Calculated properties

According to DD-RSH-CAM, B substituting for Al in α-AlF3 has a nearest-neighbour B–F distance, charge state -1 of 1.43 Å, a displacement of B from the lattice site in charge state -1 of 0.62 Å, a nearest-neighbour B–F distance, charge state -2 of 2.04 Å and a displacement of B from the lattice site in charge state -2 of 0.03 Å.